Within r2SCAN+rVV10, AgTlPo (Pnma) is found to have an energy of formation of -0.13 eV per atom.

Within r2SCAN+rVV10, Ce2PBr2 (P-3m1) is found to have an energy of formation of -1.96 eV per atom.

CaMgAg6 (Pmm2) was studied in DFT-r2SCAN, where its energy of formation equals -0.15 eV per atom.

Sc2Co2CuZn5 (P4/mbm) was studied in DFT-r2SCAN, where its energy of formation equals -0.15 eV per atom.

In2Sn5 (Immm) was studied in DFT-r2SCAN, where its energy of formation equals 0.15 eV per atom.

Within DFT-r2SCAN, Y4CoRu (C2/c) is found to have an energy of formation of -0.16 eV per atom.

Within r2SCAN+U+rVV10, NiMn5Br12 (C2/m) is found to have an energy of formation of -1.16 eV per atom.

CuSnO(AsO4) (C2/c) was studied in DFT-r2SCAN, where its energy of formation equals -1.29 eV per atom.

Within r2SCAN+U, Sr2NiWO6 (I4/m) is found to have an energy of formation of -2.63 eV per atom.

LaNiGe2 (Cmcm) was studied in DFT-r2SCAN, where its energy of formation equals -0.81 eV per atom.

Within DFT-r2SCAN, YAu5 (P-62m) is found to have an energy of formation of -0.45 eV per atom.

ZrMo2Mn9 (Cm) was studied in DFT-r2SCAN, where its energy of formation equals 0.12 eV per atom.

Mg4AgGa2 (Cmmm) was studied in DFT-r2SCAN, where its energy of formation equals -0.11 eV per atom.

Within r2SCAN+rVV10, Cs2CuSe2 (C2/m) is found to have an energy of formation of -0.94 eV per atom.

LaCoN3 (P-1) was studied in DFT-r2SCAN, where its energy of formation equals -0.60 eV per atom.

AuRhTe4 (C2/m) was studied in r2SCAN+rVV10, where its energy of formation equals -0.28 eV per atom.